HfSn2S2Se4 [C2/m] by rVV10 (remark: without LO-TO splitting) => highest zone-center phonon 278 cm⁻¹
LaPdCuSn2 [P2_1/m] by DFT (PBEsol) (remark: without LO-TO splitting) => highest zone-center phonon 206 cm⁻¹
Ba2CN2I2 [C2/m] by DFT (PBEsol) (remark: without LO-TO splitting) => highest zone-center phonon 1973 cm⁻¹
ScRhAu2 [I4/mmm] by DFT (PBEsol) (remark: without LO-TO splitting) => highest zone-center phonon 236 cm⁻¹
NbIrCuAl [F-43m] by PET-OMat-S+D3(BJ) (machine-learned potential) (remark: without LO-TO splitting) => highest zone-center phonon 288 cm⁻¹
Cs2TlVSe4 [I-42m] by DFT (PBEsol) (remark: without LO-TO splitting) => highest zone-center phonon 381 cm⁻¹
Ti2TaAl9 [C2/m] by DFT (PBEsol) (remark: without LO-TO splitting) => highest zone-center phonon 381 cm⁻¹
HBiSe2O6 [Cmc2_1] by rVV10 (remark: without LO-TO splitting) => highest zone-center phonon 3567 cm⁻¹